DFT results

| Formula | Symmetry | Theory | Result |
|---|---|---|---|
| CsLaCdTe₃ | #63 | r2SCAN+rVV10 and r2SCAN | hole Frohlich coupling 1.93; hole polaron binding 32 meV; hole polaron mass 0.91 m_e; mean longitudinal polar phonon 17 meV |
| Ca4ZrTi3Si4O20 | P-1 | DFT-r2SCAN | hole Frohlich coupling 6.49; mean longitudinal polar phonon 78 meV |
| SrCa5Se6 | C2/m | r2SCAN+rVV10 and r2SCAN | hole Frohlich coupling 1.73; hole polaron binding 56 meV; hole polaron mass 1.0 m_e; mean longitudinal polar phonon 32 meV |
| Sr₄GeTe₅ | #79 | r2SCAN+rVV10 and r2SCAN | hole Frohlich coupling 3.19; hole polaron binding 48 meV; hole polaron mass 1.6 m_e; mean longitudinal polar phonon 14 meV |